{"compound": "ordered Cd0.75Mg0.25S", "space_group": "R3m, rhombohedral", "method": "GGA-PBEsol", "V/N [Å³ per atom]": 24.2}
{"compound": "STaTe3Zr", "space_group": "P3m1, trigonal", "method": "r²SCAN+D3(BJ)", "V/N [Å³ per atom]": 26.9}